We ran r2SCAN on a Pt₃Pd gate on HfO₂ (remark: a learned potential made the glass) and found that its work function of the parted electrode is 5.11 eV and its unrelaxed work of separation is 1.53 J/m².